{"compound": "(111) Mn5Ga12 surface", "space_group": "Amm2, no. 38", "method": "r2SCAN meta-GGA", "remark": "perhaps lowered by a distortion", "surface formation energy [J/m^2]": 0.9}
{"compound": "(021) gamma-ZrNiH3 surface", "system": "spin polarisation off", "method": "r2SCAN meta-GGA", "work function [eV]": 4.7}
{"compound": "Pb4O3Br2", "space_group": "Pbam", "method": "HSE06+D3", "heat of formation [eV atom⁻¹]": -1.0}
{"compound": "Ti5Al11", "space_group": "C2/m, no. 12", "method": "r2SCAN meta-GGA", "shear modulus [GPa]": 79, "Young's modulus (Y) [GPa]": 194}
{"compound": "Ca4Ni13", "space_group": "R-3m, no. 166", "method": "r2SCAN meta-GGA", "average surface energy γ_avg of the Wulff particle [J/m^2]": 0.82, "fraction of the Wulff shape covered by the predominant {hkl} family [%]": 63, "flatness of the equilibrium crystal shape": 3.26, "elongation of the equilibrium crystal habit": 1, "formation energy of a 5 nm nanoparticle [eV atom⁻¹]": 0.090}
{"compound": "MgZn3O4", "space_group": "Cm, no. 8", "system": "F_i defect", "method": "the study of a defect (r2SCAN, against HSE06's band edges)", "formation energy of the defect with the Fermi level at mid-gap, under growth conditions that favour it [eV]": 2.45, "formation energy of interstitial F at mid-gap, referenced to elemental F [eV]": -0.88}
{"compound": "Lu2Fe3O7", "space_group": "Pnnm, no. 58", "method": "r2SCAN meta-GGA", "shear modulus [GPa]": 63, "Young's modulus (Y) [GPa]": 166}
{"compound": "CaCdTe2", "space_group": "R-3m", "method": "r2SCAN+rVV10", "magnetic moment [μB/atom]": 0.0}
{"compound": "In2SiO4F2", "space_group": "Pnma, no. 62", "method": "r2SCAN meta-GGA", "bulk elastic modulus [GPa]": 145}
{"compound": "(100) Cu3TiTe4 surface", "space_group": "P-43m, no. 215", "system": "sites: 2", "method": "the study of adsorption in the RPA (on RPBE's orbitals and r2SCAN+rVV10's structures)", "adsorption energy of CO in the random phase approximation [eV]": -0.94}
{"compound": "MoPd2", "space_group": "P2/m", "system": "(001) surface", "method": "RPBE", "remark": "on (001), nearest to Pd", "RPBE activation energy for H2O dissociation from the gas phase [eV]": 1.33, "RPBE transition-state energy for H2O dissociation [eV]": 1.33, "RPBE energy of H2O fragments coadsorbed on neighboring sites [eV]": 0.87}
{"compound": "Th4HfGe3", "space_group": "I4/mcm", "method": "DFT (PBEsol)", "magnetic moment [μB/atom]": 0.0}
{"compound": "MgNi7Ti4O16", "space_group": "R-3m", "method": "HSE06 hybrid DFT", "mass density [g/cm3]": 5.06, "formation energy ΔE_cp relative to the most competing phases [meV/atom]": 0}
{"compound": "CsScZr2N4", "space_group": "P6_3/mmc, no. 194", "method": "r2SCAN+rVV10", "magnetic moment [μB/atom]": 0.0}
{"compound": "BaPbSeIF", "space_group": "P4/nmm, no. 129", "method": "optB86b-vdW", "mass density [g/cm3]": 6.12}
{"compound": "Zr2S", "space_group": "P6_3/mmc, no. 194", "method": "r2SCAN+rVV10", "heat of formation [eV atom⁻¹]": -1.3}